Compound & Symmetry & Method & Theoretical band gap [eV] \\
\hline
Mo$_{3}$Ta$_{3}$S$_{2}$ & Amm2, #38 & r2SCAN+rVV10 & 0.00 \\
TlSr2TaO6 & P21/c & HSE06 & 3.75 \\
Na$_{2}$Sr$_{2}$O$_{6}$ & I2$_{1}$3, #199 & HSE06 & 5.12 \\
Zn$_{2}$Au$_{3}$Y & P-3m1, #164 & PBEsol & 0.00 \\